First-principles data

Within PBEsol, SrCa3N4H2 (P1) is found to have a longitudinal speed of sound in a polycrystal of 5.496 km/s, a transverse speed of sound in a polycrystal of 3.080 km/s and an elastic Debye temperature of 412.7 K.
Within PET-OMat-S (machine-learned potential), Sr2TiGeO6 (Fm-3m) is found to have a longitudinal speed of sound in a polycrystal of 7.526 km/s, a transverse speed of sound in a polycrystal of 4.424 km/s and an elastic Debye temperature of 640.7 K.
AsBaInO<sub>6</sub>Sr (F-43m) was studied in MACE-MPA-0 (machine-learned potential), where its longitudinal speed of sound in a polycrystal equals 6.212 km/s, its transverse speed of sound in a polycrystal equals 3.580 km/s and its elastic Debye temperature equals 500.3 K.
Within PBEsol, MgRhZn (Imma) is found to have a longitudinal speed of sound in a polycrystal of 5.378 km/s, a transverse speed of sound in a polycrystal of 2.900 km/s and an elastic Debye temperature of 387.0 K.
Within PBEsol, Nb<sub>3</sub>Ta<sub>2</sub>W (Cmmm) is found to have a longitudinal speed of sound in a polycrystal of 4.587 km/s, a transverse speed of sound in a polycrystal of 1.986 km/s and an elastic Debye temperature of 258.8 K.
Mg2Hg4Se3S3 (P1) was studied in PBEsol (remark: doubtful: it relaxed to a cell whose proportions differ from the given one's by over 8%), where its longitudinal speed of sound in a polycrystal equals 3.428 km/s, its transverse speed of sound in a polycrystal equals 1.553 km/s and its elastic Debye temperature equals 175.9 K.
AlNi<sub>4</sub>Sb (F-43m) was studied in PET-OMat-S (machine-learned potential), where its longitudinal speed of sound in a polycrystal equals 4.876 km/s, its transverse speed of sound in a polycrystal equals 2.030 km/s and its elastic Debye temperature equals 289.1 K.
CaCu<sub>4</sub>Sn (F-43m) was studied in MACE-MPA-0 (machine-learned potential), where its longitudinal speed of sound in a polycrystal equals 4.076 km/s, its transverse speed of sound in a polycrystal equals 2.044 km/s and its elastic Debye temperature equals 271.1 K.
Within HSE06, AsLa<sub>3</sub>PSe (C2/c) is found to have a longitudinal speed of sound in a polycrystal of 4.805 km/s, a transverse speed of sound in a polycrystal of 2.798 km/s and an elastic Debye temperature of 303.1 K.
Within PBEsol, Be<sub>3</sub>Cd<sub>2</sub>STe<sub>4</sub> (Cm) is found to have a longitudinal speed of sound in a polycrystal of 4.050 km/s, a transverse speed of sound in a polycrystal of 2.208 km/s and an elastic Debye temperature of 252.9 K.
Br<sub>7</sub>Ca<sub>2</sub>Cl (P1) was studied in PBEsol, where its longitudinal speed of sound in a polycrystal equals 2.623 km/s, its transverse speed of sound in a polycrystal equals 1.456 km/s and its elastic Debye temperature equals 155.2 K.
Within PET-OMat-S (machine-learned potential), AlCo<sub>4</sub>Ti<sub>3</sub> (Im-3m) is found to have a longitudinal speed of sound in a polycrystal of 6.458 km/s, a transverse speed of sound in a polycrystal of 3.566 km/s and an elastic Debye temperature of 504.7 K.